DFT results

Calculations on a sheet of CrSiTe3 (space group R-3) (2 layers) with HSE yield a CBM depth below vacuum of 4.4 eV. With MACE-MPA-0 (machine-learned potential), we obtain for a (101̄0)-oriented surface of LiTlGe (space group P6₃mc) (3.9 Å film) a surface energy of 0.5 J m⁻². Calculations on a slab cut parallel to the (101̄0) plane of NaHg₂ (about 14 Å thick) with r²SCAN yield an electronic DOS in a window of about ±0.2 eV centered on the Fermi energy of 0.395 states/eV per atom. Calculations on CoCuSi₄ (space group R3̄m) (under +4.5% of biaxial strain in the (0001) plane ({111} on the underlying cubic axes)) with GGA-PBE yield an electronic DOS in a window of about ±0.4 eV centered on the Fermi energy of 0.335 states/eV per atom. Calculations on a slab cut parallel to the (110) plane of GaN (about 8 Å thick, with B for the outermost Ga) with GGA-PBE yield an IP of 6.0 eV. Calculations on FeCoPtNi (space group R3m) with revPBE (remark: doubtful: it includes the strain energy of another functional's geometry) yield a FeCo₂Ni–FePt₂Ni mixing energy (R3m endmembers as reference) of 37.83 meV atom⁻¹. Calculations on a Ga atom occupying an Al lattice site (site 2 of 4) in ordered AlAs₀.₈₇₅Sb₀.₁₂₅ (space group C2) (1 in 16) with PET-OMat-S (machine-learned potential) yield a substitutional energy of 0.2 eV. With PBE+D3(BJ), we obtain for a sheet of 3R-MoS2 (space group R3m) (4 layers) (remark: doubtful) a CBM depth below vacuum of 4.4 eV. Experimentally, MoS2 (P63/mmc) has an electron affinity of 4 eV. Calculations on Ti₃Al₅ (space group Pmmm) with GGA-PBE yield an electronic DOS in a window of about ±0.4 eV centered on the Fermi energy of 0.596 states/eV per atom. Calculations on a neutral native Ga interstitial in zinc-blende GaAs (32-atom cell, As-rich) with r²SCAN (remark: doubtful: it includes the strain energy of another functional's geometry) yield a formation enthalpy of 4.0 eV. With r2SCAN+D3(BJ), we obtain for the (010) surface of In2GaAlAs3P (space group Cm) (10.3 Å film) a CBM depth below vacuum of 4.2 eV. With GGA-PBEsol, we obtain for a neutral In monovacancy (next to 4 P) in ordered InP₀.₈Sb₀.₂ (space group I4̄) (30-atom cell) a mean outward NN displacement Δr around the defect of -0.241 Å and a maximum host-atom displacement of 0.243 Å. Calculations on Ge₂SiN₄ (space group Imma) with GGA-PBEsol yield a length of lattice vector a of 5.705 Å, a b of 5.731 Å and a length of lattice vector c of 8.092 Å. With GGA-PBEsol, we obtain for a (100)-oriented surface of C54 TiGe₂ (space group Fddd) (7.6 Å film) (remark: doubtful: it includes the strain energy of another functional's geometry) a surface energy of 1.8 J m⁻². Calculations on the (001) surface of tetragonal LaC2 (space group I4/mmm) (13.1 Å film) with r²SCAN (remark: doubtful: it includes the strain energy of another functional's geometry) yield a surface energy of 0.9 J m⁻². Calculations on the (100) surface of ZrTi5N6 (space group C2/m) (12.8 Å film) with GGA-PBEsol yield a surface energy of 1.7 J m⁻². With GGA-PBE, we obtain for the (11-20) surface of TiNiSi4 (space group R-3m) (3.6 Å film) a vacuum work function of 4.1 eV. With MACE-MPA-0 (machine-learned potential), we obtain for CsRbKCrF₆ (space group F4̄3m) a bulk modulus of 27 GPa. Calculations on a freestanding sheet of NbWS₄ (space group C2/m) (2 layers) with LDA yield a calculated band-gap energy of 0.0 eV. With GGA-PBEsol, we obtain for a (112̄0)-oriented surface of BaTl₂ (space group P6₃/mmc) (7.9 Å film) a surface energy of 0.6 J m⁻². With PW91, we obtain for HfRuB (space group P6̄2m) (remark: doubtful: the average over energy may be far from the value at the Fermi level itself, and can even change the other way) an electronic DOS in a window of about ±0.4 eV centered on the Fermi energy of 0.249 states/eV per atom. Calculations on the (11-20) surface of RhF3 (space group R-3c) (9.8 Å film) with BLYP yield an IP of 6.6 eV. Calculations on neutral antisite Mg on the Zn sublattice (site 2 of 5) in ordered Mg₀.₃₇₅Zn₀.₆₂₅O (space group Pm) (32-atom cell) with GGA-PBE yield a calculated largest gap near EF of 1.693 eV and a calculated energy gap between occupied and unoccupied states of 1.693 eV. Calculations on Sn2CGe (space group P-4m2) with GGA-PBE yield an electronic DOS in a window of about ±0.4 eV centered on the Fermi energy of 0.212 states/eV per atom.